Crystal  Space group  Method  Enthalpy of formation [eV atom⁻¹]
F5RbSi  R32, rhombohedral  r²SCAN  -3.36
Ac2FeNiO6  Fm-3m, cubic  r2SCAN+U  -2.66
LiSbSe2  P-3m1, trigonal  r2SCAN+rVV10  -0.68
CsLiCdTe2  P42/mmc  r²SCAN  -1.08
TiTaAlC  P63mc  PBE  -0.67
GaTcTi2  Fm-3m, cubic  r²SCAN  -0.53
MoTe4W  P-6m2, hexagonal  r2SCAN+rVV10  -0.20
CrMg2Mn3O8  C2/m, monoclinic  r²SCAN  -2.40
H4O3P2  P1, triclinic  r2SCAN+D4  -1.00
B6Ni20Si3  Fm-3m, cubic  r²SCAN  -0.33
AlInMgTe4  I-4, tetragonal  HSEsol  -0.65
Br4Cl2Rb2Zr  I4/mmm, tetragonal  r2SCAN+rVV10  -2.02